First-principles data

Li2CeN2 (space group P-3m1)
functional: r²SCAN
V/N: 12.0 Å3/atom

ScAlTeO6 (space group P-31c, #163), 600 K
functional: r²SCAN
force from third-order IFCs as % of that from second-order IFCs at classical thermal displacements: 17
percentage contribution of four-phonon processes to the scattering of heat-carrying phonons: 5
coherences' conductivity κC as a percentage of total lattice thermal conductivity: 8